Calculated properties

1. TaAsO5 [Pnma], +2.4% shear strain between [100] and [001]: PET-MAD-S 1.6 (machine-learned potential) strain-induced change in total energy 0.805 meV atom⁻¹, τ 0.841 GPa
2. PtPdSe2S2, sheet, +0.5% uniaxial strain along a shortest lattice vector: HSE06@PBE calculated lowest direct band-gap energy E_dir 2.330 eV
3. Ba3Ti2SnO9 [Pmm2], -0.8% uniaxial strain along [100]: GGA-PBE volume per atom 13.8 A^3/atom
4. BiSb3SeTe5 [Cm]: MACE-MPA-0+D3(BJ) (machine-learned potential) formation energy per atom -0.15 eV per atom